1. Ca2Ni3Al9 (C2/c): DFT-r2SCAN Ca-site V_zz -0.13 ×10²¹ V/m², EFG asymmetry (Ca) 0.76, unsigned quadrupole coupling constant (QCC) of Ca 0.125 MHz, highest-frequency Ca NQR line 0.025 MHz
2. Ho₃Rb₃Te₈Th (R3̄m): r2SCAN+rVV10 V/N 38.8 Å3/atom
3. Ni₉PrSi₂ (I4₁/amd): DFT-r2SCAN (remark: 4f levels left out) calculated VBM–CBM gap 0.00 eV
4. K3NpO2F5 (I41/a): r2SCAN+U Np-site μ_spin magnitude (incl. SOC) 0.72 Bohr magnetons, total m_s (with SOC) 0.91 μB per formula unit
5. As₂EuHfO₈ (C2): DFT-r2SCAN Eu-site μ_spin magnitude (incl. SOC) 6.74 Bohr magnetons
6. Y6Mg5In (Cmmm): DFT-r2SCAN C44 50.2 GPa, C55 49.9 GPa, C66 13.6 GPa
7. Cd₂Na₃O₆Os (C2/m): DFT-r2SCAN max. atomic-sphere spin moment m_s 1.42 Bohr magnetons
8. C₁₇H₁₃CuN₃O₆ (C2): r2SCAN+rVV10 bulk-to-shear modulus ratio 2.06, longitudinal wave speed c_L 4.53 km s⁻¹, shear sound velocity 2.46 km s⁻¹, average acoustic velocity 2.74 km s⁻¹, T_Debye 387 K, κ_L,min 1.2 W/m-K
9. LaNi₉Y₂ (R3̄m): DFT-r2SCAN enthalpy of formation -0.32 eV per atom
10. Sc2Cu3 (Fdd2): DFT-r2SCAN ε′(633 nm) -11, imaginary permittivity ε″ at 633 nm 12
11. PRhSr₂ (R3m): r2SCAN+rVV10 electronic density of states at the Fermi level N(E_F) 0.78 per eV per atom
12. AgBiCuF₆ (C2/c): r2SCAN+U Cu-site μ_spin magnitude (incl. SOC) 0.79 Bohr magnetons